MnRu4Pb3 (I4/mmm), +1.6% biaxial strain in the (001) plane / r²SCAN / strain normal to the (001) plane -1.302 %
silver zinc niobium oxide AgZnNbO₄ (#82), -0.75% (001) biaxial strain / HSE / strain normal to the (001) plane 1.020 %
CdZn3O4 (P-4m2), -2.25% biaxial strain in the (001) plane / HSE / strain normal to the (001) plane 3.272 %
Y-Zr-Ir compound Y₂ZrIr₃ (#123), -1% (001) biaxial strain / r²SCAN / strain normal to the (001) plane 0.810 %
Au1 K3 Na2 O2 Te1 (#115), -1% (001) biaxial strain / HSE / strain normal to the (001) plane 0.517 %
Sc-Ta-Co compound Sc₃TaCo₄ (#123), -2% (001) biaxial strain / r²SCAN / strain normal to the (001) plane 2.479 %
tetragonal BiOBr (P4/nmm), -3% biaxial strain in the (001) plane / HSE06+D3 / strain normal to the (001) plane 3.932 %
Co-Pt-Al compound Co₄PtAl₅ (#123), -1.6% (001) biaxial strain / r²SCAN / strain normal to the (001) plane 1.633 %
titanium niobium nitride TiNbN₂ (#123), -1.6% (001) biaxial strain / r²SCAN / strain normal to the (001) plane 0.855 %
Zr-Cr-W compound Zr₁₀CrW (#2), -0.8% (001) biaxial strain / r²SCAN / strain normal to the (001) plane 0.802 %
Fe-Pt-Ni compound FePt₆Ni (#123), -2% (001) biaxial strain / GGA-PBEsol / strain normal to the (001) plane 2.300 %
uranium palladium antimonide UPdSb₂ (#129), +1% (001) biaxial strain / GGA-PBEsol / strain normal to the (001) plane -1.073 %